DFT results

formula, symmetry, system, functional, remark, "nearest-neighbour distance of Se in the bulk, charge state +1 [Å]", "q_Löwdin(Se), bulk, defect charge +1 [e]"
gallium arsenide, F4̄3m, "Se_As at the As core of the Lomer edge dislocation, Burgers vector 1/2⟨110⟩, line along ⟨110⟩, glide plane (001), core structure: 5/7 ring, one defect per 16.0 Å of line", r2SCAN meta-GGA, the crystal between the cell's cores is strongly sheared, 2.56, 0.00